Simulation summary

| Formula | Case | Functional | Remark | net Cu growth per cycle at 100 °C [atoms/nm²] | net Cu growth per cycle at 200 °C [atoms/nm²] | net Cu growth per cycle at 300 °C [atoms/nm²] |
|---|---|---|---|---|---|---|
| thermal ALD of Cu on Cu(111) using Cu(dmap)2 followed by (CH$_3$)$_3$CNH$_2$ | doses: 10 Pa for 2 s then 100 Pa for 10 s, with 5 s purges, dmap: 1-dimethylamino-2-propoxide | a mean-field microkinetic model on r²SCAN+rVV10//rev-vdW-DF2 (worse than guessing on published processes) | this model missed its lab check; deposition by the precursor itself is probably false at low temperatures; the precursor already loosens a ligand as it lands; the model has no sink for the precursor's carbon, so any that stays limits growth; unlimited, CVD-like growth from an endless supply of gas | 330 | 5400 | 82000 |